Ni₃B/Cd₂SeTe(001) by r2SCAN meta-GGA -> interface energy 1.64 J/m²
ScPd₂Ga/CdS(0001) by r2SCAN meta-GGA -> interface energy -1.23 J/m²
W on Si(110) by r2SCAN meta-GGA -> interface energy 1.28 J/m²
Mo₂C/AlGaN₂(0001) by r2SCAN meta-GGA -> interface energy 0.91 J/m²